LC-ωPBE gives a neutral Ba monovacancy (V_{Ba}) (6-fold site) in Ba3N2NiO [No. 123] (28-atom host supercell) (remark: doubtful: the k-mesh, or the interpolation on it, may be too coarse) a calculated largest eigenvalue gap in the neighborhood of the Fermi level of 2.219 eV and a calculated energy gap between occupied and unoccupied states of 1.615 eV. r²SCAN gives the neutral Rb self-interstitial (Rb_{i}) in Br6NaRbTe [No. 149] (27-atom cell, chemical potentials of the pure elements) a formation enthalpy of -1.9 eV. HSE06 gives C4In2P2ScTi7 [No. 156] (intermediate pair configuration) (remark: doubtful: it includes the strain energy of another functional's geometry) a defect pairing energy (negative when pairing is favourable) of 0.316 eV. r²SCAN+SOC gives the Y-Ir-In compound Y5Ir4In [No. 123] an electronic DOS in a window of about ±0.4 eV centered on the Fermi energy of 0.434 states/eV per atom. PBEsol predicts that a Ge-on-Sb substitution (Ge_{Sb}) (next to 3 Ga and 1 In) in Ga3InPSb3 [No. 1] (1 in every 12 substituted) has an electronic DOS in a window of about ±0.4 eV centered on the Fermi energy of 0.151 states/eV per atom. vdW-DF-C09 predicts that an Au-on-Hf substitution (Au_{Hf}) in hafnium sulfide Hf2S [No. 194] (1 in every 16 substituted) (remark: doubtful: it includes the strain energy of another functional's geometry) has a substitution energy E_sub of 1.1 eV. r²SCAN gives the (10-10) surface of Y6Ga2Al [P-62m] (13.5 Å film) an average nearest-neighbour interatomic distance of 2.965 Å, a distance between the top and bottom atomic planes of the slab of 11.95 Å and a min. internuclear distance of 2.868 Å. LDA gives a two-dimensional crystal of platinum selenide PtSe2 an ionisation energy of 5.9 eV.